Ca2AgZn3 in Cm by r2SCAN meta-GGA -> shear modulus 21.8 GPa, Young's modulus 57.3 GPa, Poisson ratio 0.31, density 5.02 g/cm³, hydrostatic bulk modulus 51.1 GPa, universal anisotropy index 0.61